| compound | symmetry | case | functional | remark | result |
|---|---|---|---|---|---|
| VMo | P4/nmm | 4 + 4 superlattice | r2SCAN meta-GGA | - | formation enthalpy -0.05 eV atom⁻¹ |
| Al3GaO4 | P1 | under uniaxial strain of -1.2% in the [001] direction | DFT-LDA | - | calculated Eg (direct) 2.489 eV |
| Ru2Ge3 | P-4c2 | pressurized to 12 GPa | HSE06 hybrid DFT | - | ΔV/V -5.382 % |
| TiPdGe | Pnma | - | GGA-PBEsol | - | Debye temperature from elastic constants 412.4 K |
| RuPdSi2 | P4/mmm | - | r2SCAN meta-GGA | - | V/N 13.2 Å³/atom |
| Fe2CoPd2Ni | P4mm | - | rVV10 | - | density of states within about 0.2 eV of the Fermi energy 1.027 states/eV per atom; electron spin polarization in an energy window around EF -70.21 %; highest spin magnetic moment among all atomic sites 2.862 Bohr magnetons |
| BaSrAuAg | F-43m | - | HISS | without LO-TO splitting | highest optical phonon frequency at Γ 108 cm⁻¹ |
| Mg2AsN3 | Cmc21 | - | PET-OMat-S (machine-learned potential) | - | modulus of rigidity (Hill average) 71.84 GPa; VRH-averaged elastic modulus E 181.2 GPa; ν (Hill average) 0.261; polycrystalline longitudinal sound velocity 7.750 km s⁻¹; S-wave velocity of the polycrystalline material 4.408 km s⁻¹; Debye temperature from elastic constants 630.4 K |
| molybdenum disilicide | P4/mmm | at the lattice parameters of FeSi2 | SevenNet-l3i5 (machine-learned potential) | - | lowest q = 0 optical phonon frequency ν_opt (minus sign if imaginary) 190.4 cm⁻¹ |
| Cl3F | Cmc21 | pressurized to 2 GPa | HSE06+BSE | - | binding energy Eb of the lowest-energy direct exciton 2.620 eV; lowest bright exciton energy 3.323 eV |
| Y2In2Se3S3 | P1 | - | DFT-LDA | - | conduction-band effective mass 0.28 m0 |
| PtAlO2 | R-3m | - | rVV10 | - | density of states within about 0.2 eV of the Fermi energy 0.158 states/eV per atom; Fermi-surface average of vF 7.031 10⁵ m/s |
| AlBNAs | R3m | - | MS2 | - | hole conductivity effective mass (directional harmonic mean) 0.330 m0 |
| SrNbNO2 | P4mm | under +3% shear between [100] and [001] | GGA-PBEsol | without LO-TO splitting | highest optical phonon frequency at Γ 783 cm⁻¹ |
| HgZnSi2Bi4 | I-4 | - | r2SCAN meta-GGA | - | lowest q = 0 optical phonon frequency ν_opt (minus sign if imaginary) 14.90 cm⁻¹ |
| CrIr3 | Pm-3m | - | r2SCAN+SOC | - | density of states within about 0.2 eV of the Fermi energy 0.688 states/eV per atom; highest spin magnetic moment among all atomic sites 2.464 Bohr magnetons; magnitude of the largest atomic orbital magnetic moment 0.093 Bohr magnetons |
| Zr2NiSi2 | P4/mbm | - | HSE06 hybrid DFT | - | density of states within about 0.2 eV of the Fermi energy 0.331 states/eV per atom |
| GaAl3P3Sb | Amm2 | - | BEEF-vdW | - | polycrystalline longitudinal sound velocity 6.216 km s⁻¹; S-wave velocity of the polycrystalline material 3.596 km s⁻¹; Debye temperature from elastic constants 417.8 K |
| B3PN2 | Cmcm | - | GFN1-xTB (tight binding) | - | highest Gamma-point phonon wavenumber of the calculated cell 1114 cm⁻¹ |
| NiAs-type beryllium telluride | P63/mmc | - | DFT-LDA | - | density of states within about 0.2 eV of the Fermi energy 0.160 states/eV per atom; Fermi-surface average of vF 5.308 10⁵ m/s |
| In2Ga2AsP3 | R3m | pressurized to 0.5 GPa | r2SCAN meta-GGA | - | lowest q = 0 optical phonon frequency ν_opt (minus sign if imaginary) 44.11 cm⁻¹ |
| TiPtNiZn | I-4m2 | under uniaxial strain of -0.75% in the [100] direction | HSE06 hybrid DFT | - | strain energy Es 0.176 meV atom⁻¹; longitudinal stress in uniaxial tension (+) or compression (−) -0.524 GPa |
| Ti3Te4 | R-3m | - | rVV10 | - | density of states within about 0.2 eV of the Fermi energy 1.145 states/eV per atom; electron spin polarization in an energy window around EF 71.24 %; modulus of rigidity (Hill average) 13.55 GPa; VRH-averaged elastic modulus E 36.05 GPa; elastic stiffness coefficient c11 65.58 GPa; elastic stiffness coefficient c12 14.86 GPa |
| Ta2AlCo5 | C222 | under uniaxial strain of -1.2% in the [100] direction | DFT-LDA | - | density of states within about 0.2 eV of the Fermi energy 1.017 states/eV per atom; electron spin polarization in an energy window around EF -20.80 %; highest spin magnetic moment among all atomic sites 0.782 Bohr magnetons |